Simulation summary

## amorphous InGaZnO4 (cooled at 270 K/ps), O atom (bonded to 1 In, 1 Ga and 2 Zn; 3.97 Å from the defect) at an O vacancy holding one H (charge -1; as H on metal; the missing O was bonded to 1 In, 1 Ga and 2 Zn; nearest metals Zn at 1.7 Å, Zn at 1.8 Å, Ga at 1.8 Å, In at 2.6 Å and Zn at 3.3 Å)
r2SCAN results
remark: such values missed their lab check; a learned potential made the glass; it may ionize in a larger cell; metals trap two of the electrons, and in HSE06 such forms are almost never as stable as charge +1
¹⁷O quadrupole coupling C_Q (eQV_zz/h): 2.93 MHz
quadrupolar asymmetry parameter ηQ: 0.64

## HfO4Zr [Pc], defect pair of O-site C and an interstitial H atom, polar orthorhombic phase, Hf and Zr in alternate (001) planes, charge -3, at a 4-fold site of O, C1 symmetry, atom: the defect's C, with 2 Zr and 2 Hf as neighbours
r2SCAN results
remark: the structure may be metastable in r2SCAN
maximum eigenvalue of the atom's 3×3 on-site Hessian block (all other atoms frozen): 26.9 eV/Å²
second-largest eigenvalue of the single-atom Hessian (all other atoms frozen): 22.0 eV/Å²
on-site force constant along the softest direction (all other atoms fixed): 18.7 eV/Å²

## hydroxylated monoclinic HfO2(-111), with 2.3 terminal OH and 2.3 bridging OH per nm², band of the antisymmetric Mo-C stretch of C bonded to Mo and O (mixed with the skeletal bend at Hf bonded to seven O; the higher in wavenumber of 2 such; 2 modes per cell) at the reacting site after the step Mo(CO)6 → Mo(CO)5* + CO, 1.3 nm² cell
r2SCAN+rVV10 results
remark: the product may have lower forms
average length of the bonds undergoing the stretching vibration: 1.989 Å
axial component of the bond's Cartesian interatomic force constant: 8.5 eV/Å²
portion of the band attributable to the stated motion: 42 %

## gas-phase dissociative electron attachment e⁻ + ZrCp2Me → ZrCp2 + CH3⁻
r2SCAN-D4//ωB97X-D3(BJ) results
remark: not checked against measurements
thermochemical threshold Eth(0 K): 2.81 eV

## α-cristobalite SiO2(101) with 4.9 single silanols per nm², Hf atom (in Cl3H2HfO3Zr; bonded to 2 O and 3 Cl) of the adsorbed product of the step Zr-O-H* + HfCl4 → Zr-O-HfCl3* + HCl (earlier: ZrCl4 binds at O-H and loses Cl as HCl, then H2O replaces the grafted group's Cl with OH, releasing HCl (three times)), coverage 0.61 per nm²
PBEsol ΔSCF on r2SCAN+rVV10 geometries results
remark: not checked against measurements; the product may have lower forms; less sure for a transition metal in a compound
Hf 4f7/2 CLS relative to Hf coordinated to 4 Cl in an isolated HfCl4 molecule: -1.27 eV

## the gas-phase dissociative electron attachment e⁻ + Zn(Me-amd) → Zn + Me-amd⁻, Me-amd: N,N'-dimethylacetamidinato
r2SCAN-D4//ωB97X-D3(BJ) results
remark: not checked against measurements
thermochemical threshold Eth(0 K): -0.33 eV

## bond cleavage in isolated Mo(OH)4⁻ giving Mo(OH)3⁻ + OH
ωB97M-V//ωB97X-D3(BJ) results
remark: not checked against measurements; a ground state's spin is unsure
energy change on dissociation at 0 K: 3.70 eV

## Si(100)-(2×1) with H-saturated dimers (1 H on each dimer Si), one impact of a neutral 25 eV Ar atom, incident along the normal, on a line that passes 1.92 Å from Si 1.2 Å below the top and 0.14 Å from Si 2.5 Å below the top, slab at 0 K, depths below the host's highest atom, negative above it
r2SCAN molecular dynamics results
remark: one trajectory, not a mean
increase in potential energy at t = 1.2 fs: -0.01 eV
increase in potential energy at t = 7.1 fs: 0.03 eV
increase in potential energy at t = 13 fs: 0.20 eV
increase in potential energy at t = 19 fs: 0.85 eV
increase in potential energy at t = 25.1 fs: 3.06 eV
increase in potential energy at t = 31.7 fs: 8.21 eV